DFT results

[HSE06 hybrid DFT] orthorhombic Cu2GeS2Te (Imm2, no. 44), +2% uniaxial strain along [010], other dimensions held: calculated lowest direct bandgap = 1.215 eV, E_strain = 3.101 meV per atom, uniaxial stress (tension positive) = 2.297 GPa
[r²SCAN+rVV10] Pb2Sb2STe4 (R3m): calculated band gap = 0.3 eV
[PET-MAD-S 1.6 (machine-learned potential)] Zr2AgGa (Fm-3m) (remark: without LO-TO splitting): ω_max(Γ) = 182 cm^-1
[r2SCAN meta-GGA] trigonal TiMoSi3C5 (P3m1, no. 156), -1% biaxial strain in the (0001) plane: calculated band gap = 0.0 eV
[DFT (PBEsol)] tetragonal Ba2CaScSb2 (barium calcium scandium antimonide) (P-4m2, no. 115): volume per atom = 34 Å³/atom
[r2SCAN meta-GGA] tetragonal SnO2 (tin oxide) (P42/nmc, no. 137): maximum zone-centre phonon frequency ω_max of the modelled cell = 735.8 cm^-1
[PET-MAD-S 1.6 (machine-learned potential)] monoclinic SrAs3 (strontium arsenide) (C2/m, no. 12) (remark: without LO-TO splitting): ω_max(Γ) = 240 cm^-1
[MACE-MPA-0 (machine-learned potential)] orthorhombic Bi2GeO5 (Cmc21, no. 36): ΔEf = -1.6 eV per atom
[r2SCAN meta-GGA] VCrTi2Ta2C6 (C2) (remark: doubtful: the cell and its end members may not have kept one structure): energy of mixing ΔE_mix (reference states: VTiTaC3 and CrTiTaC3, both in space group Imm2) = 0.463 meV per atom
[r²SCAN+rVV10] orthorhombic ordered In0.5Ga0.5P0.75Sb0.25 (Cmm2, no. 35): electron effective mass = 0.08 mₑ
[r2SCAN meta-GGA] Sr2SnO4 (Cmce): volume per atom = 15 Å³/atom
[DFT (PBEsol)] rhombohedral PbSiCSn (R3m, no. 160) (remark: without LO-TO splitting): ω_max(Γ) = 794 cm^-1
[EAM (force field)] trigonal Ta-W compound Ta4W5 (P-3m1, no. 164): arithmetic mean of the Voigt and Reuss shear moduli = 109.9 GPa, Hill-averaged Young's modulus = 287.4 GPa, c11 = 405.7 GPa, c12 = 178.6 GPa, c13 = 165.0 GPa, c33 = 409.4 GPa
[DFT (PBEsol)] tetragonal ordered Hf0.5Zr0.5Au (P4mm, no. 99): bulk elastic modulus = 151 GPa
[rVV10] ZrVS3Te (P3m1): minimum optical phonon frequency ω_min at the Γ point (imaginary modes negative) = -120.1 cm^-1
[r2SCAN meta-GGA] monoclinic LuGaNb2O8 (lutetium gallium niobium oxide) (Cm, no. 8): average distance from Ga to its 6 nearest neighbors = 2.046 Å, average distance from Lu to its 6 nearest neighbors = 2.173 Å